The (010) surface plane of CsC (Pnma) (9.8 Å film) was studied in LDA (remark: doubtful: the cells may differ in a second way, such as a distortion that only some of them made, so their differences needn't come from the stated change), where its calculated smallest valence-to-conduction band gap at the same k-point equals 3.055 eV.

Within HSE06, β-NaFeO2-type cadmium germanium nitride is found to have a calculated smallest valence-to-conduction band gap at the same k-point of 2.297 eV.

Within HSE06, the (100) surface plane of K₂CdSnS₄ (C2) (7.1 Å film) is found to have a calculated smallest valence-to-conduction band gap at the same k-point of 2.983 eV.

Sr₂Zn₃O₅ (Immm) was studied in HSE06, where its calculated smallest valence-to-conduction band gap at the same k-point equals 2.635 eV.

The (100) surface of KCaAs (P4/nmm) (12.7 Å film) was studied in PBEsol, where its calculated smallest valence-to-conduction band gap at the same k-point equals 1.041 eV.

Within HSE12+SOC, the (010) surface plane of InAlTe₃ (P2₁/c) (8.1 Å film) is found to have a calculated smallest valence-to-conduction band gap at the same k-point of 2.053 eV.

Within HISS, the (010) surface plane of MgCdSSe (Pmc2₁) (14.4 Å film) is found to have a calculated smallest valence-to-conduction band gap at the same k-point of 3.161 eV.

Within HSE06, the (010) surface plane of KAuCdS₂ (P2/c) (10.7 Å film) is found to have a calculated smallest valence-to-conduction band gap at the same k-point of 3.254 eV.

The (112̄0) surface plane of MgCdZn₂Te₄ (R3m) (6.6 Å film) was studied in LDA, where its calculated smallest valence-to-conduction band gap at the same k-point equals 1.929 eV.

Within r²SCAN+D3(BJ), a sheet of In8Te2Se3S3 (Cm) (1 layer) is found to have a calculated smallest valence-to-conduction band gap at the same k-point of 1.625 eV.

Within LDA, SnPtS₂Se₂ (C2/m) (remark: doubtful: it relaxed to a cell whose proportions differ from the given one's by over 8%) is found to have a calculated smallest valence-to-conduction band gap at the same k-point of 0.635 eV.

Within SCAN, the (100) surface plane of Ga₃NP₂ (I4̄m2) (3.6 Å film) is found to have a calculated smallest valence-to-conduction band gap at the same k-point of 1.338 eV.